Computed values

r²SCAN+rVV10 predicts that Sr-Mo co-doped Pbcn HfO₂ (3.12 cat.% Sr, 3.12 cat.% Mo) (stress-free, Hf₃₀SrMoO₆₄ SQS supercell, one configuration) (remark: not checked against measurements) has an energy difference from the polar Pca2_1 phase, E − E(Pca2_1) of 48.5 meV per formula unit.
HSE06 on r²SCAN+rVV10 geometries gives monoclinic (P21/c) ZrO2 with Zn on 6.25% of the cation sites and W on 6.25% of the cation sites (stress-free, one quasi-random Zr28Zn2W2O64 cell) (remark: not checked against measurements) an energy difference from the polar Pca2_1 phase, E − E(Pca2_1) of -54.7 meV per formula unit.
LDA predicts that ZrO₂ with the monoclinic P21/c structure, Tm acceptors on 6.25% of the cation sublattice, O-site vacancies (1.56%) providing charge compensation (stress-free, Zr₃₀Tm₂O₆₃ SQS supercell, one configuration) (remark: not checked against measurements) has an energy difference from the polar Pca2_1 phase, E − E(Pca2_1) of -32.0 meV per formula unit.
HSE06 on r²SCAN+rVV10 geometries gives antipolar orthorhombic (Pbca) Hf0.25Zr0.75O2 with Y on 12.5% of the cation sites and compensating vacancies on 3.12% of the O sites (stress-free, one quasi-random Zr21Hf7Y4O62 cell) (remark: not checked against measurements; a more distorted form of the stress-free polar phase is lower) an energy difference from the polar Pca2_1 phase, E − E(Pca2_1) of -17.9 meV per formula unit.